Computed values

r2SCAN+rVV10 predicts that polar orthorhombic (Pca21) HfO$_{2}$ with Ce on 6.25% of the cation sites ((001) film at +2% biaxial strain, one quasi-random Hf30Ce2O64 cell, single domain, axis 1 the long one and 3 along the polarization as counted from fluorite) (remark: not checked against measurements) has an elastic constant C11 of 265 GPa, an elastic constant C22 of 379 GPa, an elastic constant C33 of 359 GPa, an elastic constant C23 of 114 GPa, an elastic constant C13 of 75 GPa and an elastic constant C12 of 85 GPa.

DFT-LDA gives (C, O)-codoped wurtzite AlN (4.17% and 4.17% of anion sites, respectively) (stress-free, Al48C2N44O2 cell, single domain) (remark: not checked against measurements) an elastic constant C11 of 386 GPa, an elastic constant C12 of 142 GPa, an elastic constant C13 of 113 GPa, an elastic constant C33 of 351 GPa and an elastic constant C44 of 113 GPa.

DFT-LDA gives Zn-Zr co-doped wurtzite GaN with 4.17% Zn and 4.17% Zr on the cation sites (stress-free, one quasi-random Ga44Zn2Zr2N48 cell, single domain) (remark: not checked against measurements) an elastic constant C11 of 346 GPa, an elastic constant C12 of 140 GPa, an elastic constant C13 of 108 GPa, an elastic constant C33 of 374 GPa and an elastic constant C44 of 89 GPa.

DFT (PBEsol) gives polar orthorhombic (Pca21) HfO2 with Al on 6.25% of the cation sites, Si on 3.12% of the cation sites and compensating vacancies on 1.56% of the O sites (stress-free, one quasi-random Hf29Al2SiO63 cell, single domain, axis 1 the long one and 3 along the polarization as counted from fluorite) (remark: not checked against measurements) an elastic constant C11 of 300 GPa, an elastic constant C22 of 380 GPa, an elastic constant C33 of 396 GPa, an elastic constant C23 of 136 GPa, an elastic constant C13 of 98 GPa and an elastic constant C12 of 122 GPa.

r2SCAN+rVV10 gives polar orthorhombic HfO$_{2}$ (space group Pca2₁) ((001) film at -2% biaxial strain, single domain, axis 1 the long one and 3 along the polarization as counted from fluorite) (remark: not checked against measurements) an elastic constant C11 of 487 GPa, an elastic constant C22 of 430 GPa, an elastic constant C33 of 442 GPa, an elastic constant C23 of 157 GPa, an elastic constant C13 of 149 GPa and an elastic constant C12 of 211 GPa.

r2SCAN+rVV10 predicts that wurtzite AlN with Ca on 8.33% of the cation sites and Hf on 8.33% of the cation sites (stress-free, one quasi-random Al40Ca4Hf4N48 cell, single domain) (remark: not checked against measurements) has an elastic constant C11 of 331 GPa, an elastic constant C12 of 140 GPa, an elastic constant C13 of 118 GPa, an elastic constant C33 of 290 GPa and an elastic constant C44 of 101 GPa.

DFT-LDA predicts that In-Lu co-doped wurtzite AlN with 4.17% In and 4.17% Lu on the cation sites (stress-free, one quasi-random Al44In2Lu2N48 cell, single domain) (remark: not checked against measurements) has an elastic constant C11 of 367 GPa, an elastic constant C12 of 143 GPa, an elastic constant C13 of 117 GPa, an elastic constant C33 of 340 GPa and an elastic constant C44 of 107 GPa.

r2SCAN meta-GGA predicts that Li-Ga co-doped wurtzite ZnO with 4.17% Li and 4.17% Ga on the cation sites (stress-free, one quasi-random Zn44Li2Ga2O48 cell, single domain) (remark: not checked against measurements) has an elastic constant C11 of 203 GPa, an elastic constant C12 of 121 GPa, an elastic constant C13 of 105 GPa, an elastic constant C33 of 211 GPa and an elastic constant C44 of 38 GPa.

DFT (PBEsol) predicts that wurtzite AlN with Sc on 16.7% of the cation sites, with the dopants confined to every second basal plane (stress-free, Al40Sc8N48 cell, single domain) has an elastic constant C11 of 330 GPa, an elastic constant C12 of 139 GPa, an elastic constant C13 of 122 GPa, an elastic constant C33 of 273 GPa and an elastic constant C44 of 98 GPa.

DFT (PBEsol) gives Co-substituted polar orthorhombic Hf$_{0.5}$Zr$_{0.5}$O$_{2}$ with Co on 3.12% of cation sites and 1.56% of the O sites vacant to compensate it (stress-free, one quasi-random Zr16Hf15CoO63 cell, single domain, axis 1 the long one and 3 along the polarization as counted from fluorite) (remark: not checked against measurements) an elastic constant C11 of 352 GPa, an elastic constant C22 of 368 GPa, an elastic constant C33 of 368 GPa, an elastic constant C23 of 123 GPa, an elastic constant C13 of 110 GPa and an elastic constant C12 of 137 GPa.

r2SCAN+rVV10 gives wurtzite GaN with Sr on 25% of the cation sites and Ge on 25% of the cation sites (stress-free, one quasi-random Ga24Sr12Ge12N48 cell, single domain) (remark: not checked against measurements; the gap is narrow, which makes responses unsure) an elastic constant C11 of 201 GPa, an elastic constant C12 of 105 GPa, an elastic constant C13 of 85 GPa, an elastic constant C33 of 227 GPa and an elastic constant C44 of 57 GPa.

DFT (PBEsol) gives wurtzite Al$_{0.67}$Sc$_{0.33}$N doped with 12.5% La on the cation sites (stress-free, one quasi-random Al26Sc16La6N48 cell, single domain) (remark: not checked against measurements) an elastic constant C11 of 222 GPa, an elastic constant C12 of 133 GPa, an elastic constant C13 of 115 GPa, an elastic constant C33 of 187 GPa and an elastic constant C44 of 72 GPa.

HSE06 hybrid DFT predicts that wurtzite GaN with Ca on 16.7% of the cation sites and Ta on 8.33% of the cation sites (stress-free, one quasi-random Ga36Ca8Ta4N48 cell, single domain) (remark: not checked against measurements) has an elastic constant C11 of 267 GPa, an elastic constant C12 of 119 GPa, an elastic constant C13 of 103 GPa, an elastic constant C33 of 253 GPa and an elastic constant C44 of 70 GPa.

DFT (PBEsol) predicts that Sc- and Ta-codoped o-ZrO$_{2}$ (Pca2₁), Sc at 3.12% and Ta at 3.12% of the cation sublattice (stress-free, one quasi-random Zr30ScTaO64 cell, single domain, axis 1 the long one and 3 along the polarization as counted from fluorite) (remark: not checked against measurements) has an elastic constant C11 of 363 GPa, an elastic constant C22 of 374 GPa, an elastic constant C33 of 363 GPa, an elastic constant C23 of 125 GPa, an elastic constant C13 of 110 GPa and an elastic constant C12 of 144 GPa.

r2SCAN meta-GGA predicts that Mg-Ti co-doped wurtzite AlN with 16.7% Mg and 16.7% Ti on the cation sites (stress-free, one quasi-random Al32Mg8Ti8N48 cell, single domain) (remark: not checked against measurements) has an elastic constant C11 of 331 GPa, an elastic constant C12 of 137 GPa, an elastic constant C13 of 118 GPa, an elastic constant C33 of 261 GPa and an elastic constant C44 of 103 GPa.

r2SCAN meta-GGA predicts that polar orthorhombic (Pca21) HfO$_{2}$ with Ti on 18.8% of the cation sites (stress-free, one quasi-random Hf26Ti6O64 cell, single domain, axis 1 the long one and 3 along the polarization as counted from fluorite) (remark: not checked against measurements) has an elastic constant C11 of 150 GPa, an elastic constant C22 of 356 GPa, an elastic constant C33 of 349 GPa, an elastic constant C23 of 87 GPa, an elastic constant C13 of -1 GPa and an elastic constant C12 of 37 GPa.

r2SCAN+rVV10 gives w-ZnO with 4.17% Sn and 4.17% compensating vacancies on the cation sublattice (stress-free, one quasi-random Zn44Sn2O48 cell, single domain) (remark: not checked against measurements) an elastic constant C11 of 185 GPa, an elastic constant C12 of 118 GPa, an elastic constant C13 of 98 GPa, an elastic constant C33 of 164 GPa and an elastic constant C44 of 36 GPa.

HSE06 hybrid DFT predicts that Ca-Hf co-doped wurtzite GaN with 8.33% Ca and 8.33% Hf on the cation sites (stress-free, one quasi-random Ga40Ca4Hf4N48 cell, single domain) (remark: not checked against measurements) has an elastic constant C11 of 303 GPa, an elastic constant C12 of 131 GPa, an elastic constant C13 of 107 GPa, an elastic constant C33 of 299 GPa and an elastic constant C44 of 83 GPa.

r2SCAN meta-GGA gives (Mg, Zr)-codoped wurtzite AlN (12.5% and 12.5% of cation sites, respectively) with the dopants ordered into continuous columns parallel to c (stress-free, Al36Mg6Zr6N48 cell, single domain) (remark: not checked against measurements) an elastic constant C11 of 333 GPa, an elastic constant C12 of 142 GPa, an elastic constant C13 of 112 GPa, an elastic constant C33 of 291 GPa and an elastic constant C44 of 107 GPa.

DFT-LDA predicts that Gd- and Ta-codoped o-HfO$_{2}$ (Pca2₁), Gd at 12.5% and Ta at 12.5% of the cation sublattice (stress-free, one quasi-random Hf24Gd4Ta4O64 cell, single domain, axis 1 the long one and 3 along the polarization as counted from fluorite) (remark: not checked against measurements) has an elastic constant C11 of 392 GPa, an elastic constant C22 of 397 GPa, an elastic constant C33 of 366 GPa, an elastic constant C23 of 136 GPa, an elastic constant C13 of 126 GPa and an elastic constant C12 of 164 GPa.

DFT (PBEsol) predicts that Ca-Si co-doped wurtzite AlN with 12.5% Ca and 12.5% Si on the cation sites (stress-free, one quasi-random Al36Ca6Si6N48 cell, single domain) (remark: not checked against measurements) has an elastic constant C11 of 309 GPa, an elastic constant C12 of 131 GPa, an elastic constant C13 of 106 GPa, an elastic constant C33 of 294 GPa and an elastic constant C44 of 91 GPa.

r2SCAN meta-GGA gives wurtzite AlN doped with 33.3% La on the cation sites ((0001) film at -2% biaxial strain, one quasi-random Al32La16N48 cell, single domain) (remark: not checked against measurements) an elastic constant C11 of 218 GPa, an elastic constant C12 of 127 GPa, an elastic constant C13 of 102 GPa, an elastic constant C33 of 236 GPa and an elastic constant C44 of 40 GPa.

DFT (PBEsol) predicts that wurtzite-type Al$_{0.67}$Sc$_{0.33}$N substituted with magnesium on 6.25% of the cation sites and compensating nitrogen vacancies on 2.08% of the nitrogen sites (stress-free, one quasi-random Al29Sc16Mg3N47 cell, single domain) (remark: not checked against measurements) has an elastic constant C11 of 269 GPa, an elastic constant C12 of 140 GPa, an elastic constant C13 of 122 GPa, an elastic constant C33 of 157 GPa and an elastic constant C44 of 89 GPa.

r2SCAN+rVV10 gives Zn-Zr co-doped wurtzite AlN with 8.33% Zn and 8.33% Zr on the cation sites ((0001) film at -1% biaxial strain, one quasi-random Al40Zn4Zr4N48 cell, single domain) (remark: not checked against measurements) an elastic constant C11 of 373 GPa, an elastic constant C12 of 157 GPa, an elastic constant C13 of 119 GPa, an elastic constant C33 of 349 GPa and an elastic constant C44 of 99 GPa.